Calculated properties

1. α-cristobalite SiO2(101) at a hydroxyl coverage of 4.9 nm⁻² (one OH per silanol Si), reaction O-H* + ScCp3 → O-Sc(C5H5)2* + CpH (first ligand exchange), 1.63 nm² cell: rev-vdW-DF2//r2SCAN+rVV10 (remark: r2SCAN+rVV10 missed its lab check on barriers) reaction barrier with respect to the adsorbed initial state 0.27 eV, energy of the activated complex with the isolated reactants taken as zero -0.80 eV, reverse energy barrier, maximum climb from a local minimum to a saddle point 0.74 eV, overall E_a (max. rise from any state to a later state, incl. desorption) 0.51 eV